At the r2SCAN meta-GGA level, tetragonal Co2 Cu1 Ni3 [P4/mmm] shows an ε_2^inter(3 eV) of 13 and an ε_2^inter(5 eV) of 4.1.
According to r2SCAN meta-GGA, orthorhombic In2 Pt3 Sn1 Y3 [Amm2] has an ε_2^inter(0.5 eV) of 27, an ε_2^inter(0.75 eV) of 17, an ε_2^inter(1 eV) of 15, an ε_2^inter(1.25 eV) of 16, an ε_2^inter(1.5 eV) of 21 and an ε_2^inter(2 eV) of 19.
According to r2SCAN meta-GGA, orthorhombic Cu2 Sc1 Zn10 [Fmmm] has an ε_2^inter(0.5 eV) of 103, an ε_2^inter(0.75 eV) of 62, an ε_2^inter(1 eV) of 43, an ε_2^inter(1.25 eV) of 29, an ε_2^inter(1.5 eV) of 24 and an ε_2^inter(2 eV) of 18.
At the r2SCAN meta-GGA level, cubic Rh6 Si1 Y2 [Fm-3m] shows an ε_2^inter(0.5 eV) of 58, an ε_2^inter(0.75 eV) of 29, an ε_2^inter(1 eV) of 27, an ε_2^inter(1.25 eV) of 24, an ε_2^inter(1.5 eV) of 15 and an ε_2^inter(2 eV) of 31.
At the r2SCAN meta-GGA level, orthorhombic Sc1 Si2 Ti1 [Amm2] shows an ε_2^inter(3 eV) of 14 and an ε_2^inter(5 eV) of 10.
At the r2SCAN meta-GGA level, tetragonal Ag1 Ba2 In3 Mg4 [P-4m2] shows an ε_2^inter(3 eV) of 12 and an ε_2^inter(5 eV) of 3.2.
According to r2SCAN meta-GGA, tetragonal Hf1 Ni2 Sb2 Zn1 [I-42d] has an ε_2^inter(3 eV) of 16 and an ε_2^inter(5 eV) of 11.
According to r2SCAN meta-GGA, tetragonal Pt1 Ti2 Zn1 [I4/mmm] has an ε_2^inter(0.5 eV) of 59, an ε_2^inter(0.75 eV) of 52, an ε_2^inter(1 eV) of 33, an ε_2^inter(1.25 eV) of 25, an ε_2^inter(1.5 eV) of 19 and an ε_2^inter(2 eV) of 13.
At the r2SCAN meta-GGA level, rhombohedral H6 Rh1 Th1 [R-3m] shows an ε_2^inter(3 eV) of 1.6 and an ε_2^inter(5 eV) of 10.
According to r2SCAN meta-GGA, V4Mn2Fe3 [P-3m1] has an ε_2^inter(3 eV) of 22 and an ε_2^inter(5 eV) of 9.1.
At the r2SCAN+rVV10 level, orthorhombic Bi2 In2 Sn3 [Pnnm] shows an ε_2^inter(0.5 eV) of 219, an ε_2^inter(0.75 eV) of 138, an ε_2^inter(1 eV) of 98, an ε_2^inter(1.25 eV) of 74, an ε_2^inter(1.5 eV) of 49 and an ε_2^inter(2 eV) of 24.
At the r2SCAN meta-GGA level, rhombohedral Ba3 Mg7 Zn2 [R-3m] shows an ε_2^inter(3 eV) of 8.2 and an ε_2^inter(5 eV) of 1.9.
At the r2SCAN meta-GGA level, tetragonal C1 Ir1 La2 Zn1 [P4/mmm] shows an ε_2^inter(0.5 eV) of 61, an ε_2^inter(0.75 eV) of 43, an ε_2^inter(1 eV) of 19, an ε_2^inter(1.25 eV) of 21, an ε_2^inter(1.5 eV) of 26 and an ε_2^inter(2 eV) of 14.
According to r2SCAN meta-GGA, Ba2Pt6SnSb [C2/m] has an ε_2^inter(3 eV) of 9.3 and an ε_2^inter(5 eV) of 5.5.
According to r2SCAN meta-GGA, Y6As3PS2 [C2/m] has an ε_2^inter(3 eV) of 7.4 and an ε_2^inter(5 eV) of 8.2.
According to r2SCAN+rVV10, rhombohedral Bi1 Ge1 Mg2 [R3m] has an ε_2^inter(0.5 eV) of 7.4, an ε_2^inter(0.75 eV) of 11, an ε_2^inter(1 eV) of 16, an ε_2^inter(1.25 eV) of 15, an ε_2^inter(1.5 eV) of 12 and an ε_2^inter(2 eV) of 13.
According to r2SCAN+rVV10, K3Ag2Br7 [I4/mmm] has an ε_2^inter(0.5 eV) of 7.2, an ε_2^inter(0.75 eV) of 7.7, an ε_2^inter(1 eV) of 7.9, an ε_2^inter(1.25 eV) of 6.1, an ε_2^inter(1.5 eV) of 2.0 and an ε_2^inter(2 eV) of 0.97.
At the r2SCAN meta-GGA level, CeCoGa [C2/m] shows an ε_2^inter(0.5 eV) of 33, an ε_2^inter(0.75 eV) of 33, an ε_2^inter(1 eV) of 33, an ε_2^inter(1.25 eV) of 29, an ε_2^inter(1.5 eV) of 24 and an ε_2^inter(2 eV) of 20.
At the r2SCAN meta-GGA level, MnAuSb [F-43m] shows an ε_2^inter(3 eV) of 17 and an ε_2^inter(5 eV) of 9.0.
At the r2SCAN meta-GGA level, hexagonal B4 Mg1 Ta1 [P6/mmm] shows an ε_2^inter(0.5 eV) of 0.28, an ε_2^inter(0.75 eV) of 2.1, an ε_2^inter(1 eV) of 4.8, an ε_2^inter(1.25 eV) of 9.5, an ε_2^inter(1.5 eV) of 15 and an ε_2^inter(2 eV) of 19.
At the r2SCAN meta-GGA level, BaMgAu2Al2 [P-3m1] shows an ε_2^inter(3 eV) of 15 and an ε_2^inter(5 eV) of 4.5.
At the r2SCAN meta-GGA level, tetragonal Ag1 Mg3 Sn2 [P4/mmm] shows an ε_2^inter(0.5 eV) of 87, an ε_2^inter(0.75 eV) of 38, an ε_2^inter(1 eV) of 27, an ε_2^inter(1.25 eV) of 26, an ε_2^inter(1.5 eV) of 15 and an ε_2^inter(2 eV) of 14.
At the r2SCAN meta-GGA level, orthorhombic P1 Pd1 Sc1 [Pnma] shows an ε_2^inter(0.5 eV) of 10, an ε_2^inter(0.75 eV) of 16, an ε_2^inter(1 eV) of 14, an ε_2^inter(1.25 eV) of 14, an ε_2^inter(1.5 eV) of 17 and an ε_2^inter(2 eV) of 22.
According to r2SCAN meta-GGA, orthorhombic Pt6 Sc5 Y1 [Cmmm] has an ε_2^inter(0.5 eV) of 20, an ε_2^inter(0.75 eV) of 7.0, an ε_2^inter(1 eV) of 7.1, an ε_2^inter(1.25 eV) of 14, an ε_2^inter(1.5 eV) of 8.8 and an ε_2^inter(2 eV) of 7.8.